| Compound | Space group | Case | Functional | Minimum Mo-Cu distance [Å] | Displacement of Mo from the ideal lattice site [Å] |
|---|---|---|---|---|---|
| Cu | Fm3̄m | substitutional Al-Mo pair (both on Cu sites), 108-site cell, d_pair = 3.54 Å, site-to-site distance 3.57 Å, 4 host neighbors in common | DFT-r2SCAN | 2.57 | 0.01 |